Simulation summary

Compound, Symmetry, Case, Functional, Remark, Surface energy [J/m²]
tetragonal Ca3Y, P4/nmm, "(101)-oriented surface, 11.1 Å thick layer", WC, doubtful: it includes the strain energy of another functional's geometry, 0.8
Ta11W, Cmmm, "(010) surface, 13.9 Å film", r2SCAN+SOC, doubtful: it includes the strain energy of another functional's geometry, 2.6
MgY2Au, P4/mmm, "(110) surface, 5.2 Å film", r²SCAN, -, 1.1
ScZrSnC, P63mc, "(11-20) surface, 6.7 Å film", r²SCAN, -, 1.8
Ta2WCu, P4/mmm, "(110) surface, 4.6 Å film", PET-OMat-S (machine-learned potential), -, 2.3
rhombohedral Nb2Mo3, R-3m, "(10-11)-oriented surface, 11.2 Å thick layer", MACE-MPA-0 (machine-learned potential), -, 3.0
ZrTi4Co, P4/mmm, "(110) surface, 8.4 Å film", GGA-PBEsol, -, 1.9
tetragonal Mg3PtAu2, P4/mmm, "(110)-oriented surface, 4.5 Å thick layer", HSE, doubtful: it includes the strain energy of another functional's geometry, 1.0
orthorhombic LaZrCu, Cmcm, "(100)-oriented surface, 10.1 Å thick layer", GGA-PBEsol, -, 1.2
monoclinic MgAg2SiSSe3, Cm, "(010)-oriented surface, 8.1 Å thick layer", GGA-PBEsol, -, 0.4
tetragonal EuCuOSe, P4/nmm, "(100)-oriented surface, 7.8 Å thick layer", r²SCAN, -, 0.8
rhombohedral HfV3C4, R-3m, "(11-20)-oriented surface, 4.5 Å thick layer", vdW-DF3-opt1, doubtful: it includes the strain energy of another functional's geometry, 3.5
Sr2CaMg3, P4/mmm, "(110) surface, 8.6 Å film", r²SCAN, -, 0.6
tetragonal Nb6WRh, I4/mmm, "(100)-oriented surface, 6.8 Å thick layer", PET-OMAD-S (machine-learned potential), -, 2.3
hexagonal Nb2CuAl3, P6_3/mmc, "(10-10)-oriented surface, 8.8 Å thick layer", HSE, doubtful: it includes the strain energy of another functional's geometry, 2.3
hexagonal La6IrSn2, P-62m, "(10-10)-oriented surface, 22.0 Å thick layer", vdW-DF-cx, doubtful: it includes the strain energy of another functional's geometry, 1.1
monoclinic Rb2SrSn2Se4, C2/m, "(100)-oriented surface, 7.9 Å thick layer", PET-MAD-S 1.6 (machine-learned potential), -, 0.2
trigonal K2Pb2AsSb, P3m1, "(11-20)-oriented surface, 8.8 Å thick layer", r²SCAN, -, 0.4
cubic Y2RhPd, Fm-3m, "(110)-oriented surface, 9.7 Å thick layer", mBEEF, doubtful: it includes the strain energy of another functional's geometry, 1.1
monoclinic Li2CaI4, C2/m, "(110)-oriented surface, 17.3 Å thick layer", SevenNet-0 (machine-learned potential), -, 0.1
orthorhombic dicobalt carbide (Co2C), Pnnm, "(001)-oriented surface, 4.3 Å thick layer", GGA-PBEsol, -, 3.1
La4Pd2Ag5, P2/m, "(100) surface, 7.4 Å film", GGA-PBEsol, -, 1.2
monoclinic YNiAu, P2_1/c, "(001)-oriented surface, 3.4 Å thick layer", r2SCAN+rVV10, -, 1.7
tetragonal BSi2P, I-42d, "(110)-oriented surface, 8.8 Å thick layer", r²SCAN, -, 1.9
tetragonal SrPd4Si2, P4_2/mnm, "(001)-oriented surface, 9.4 Å thick layer", HSE12s, doubtful: it includes the strain energy of another functional's geometry, 1.3
Ti6CoCu, I4/mmm, "(100) surface, 4.2 Å film", r2SCAN+rVV10, -, 2.0
tetragonal RuIr4, I4/m, "(100)-oriented surface, 6.0 Å thick layer", DFT-LDA, doubtful: it includes the strain energy of another functional's geometry, 3.9
CrRh5, Cmmm, "(010) surface, 16.8 Å film", GGA-PBEsol, -, 2.6
orthorhombic RbNa2H3, Immm, "(100)-oriented surface, 7.6 Å thick layer", HSE, -, 0.3
monoclinic Fe2Pt2Ni3, C2/m, "(100)-oriented surface, 8.1 Å thick layer", BEEF-vdW, doubtful: it includes the strain energy of another functional's geometry, 2.2
hexagonal ScPdP, P-62m, "(10-10)-oriented surface, 17.0 Å thick layer", HISS, doubtful: it includes the strain energy of another functional's geometry, 1.8
orthorhombic Cs2PdTe2, Immm, "(010)-oriented surface, 12.3 Å thick layer", DFT-LDA, doubtful: it includes the strain energy of another functional's geometry, 0.4